Simulation summary

Task: estimate the ωB97X-D3(BJ) result for gaseous CFClBrI (name: bromochlorofluoroiodomethane).
Answer: θ(Br–C–I) 110 °, θ(Cl–C–F) 109 °, θ(Cl–C–I) 111 ° and θ(F–C–I) 109 °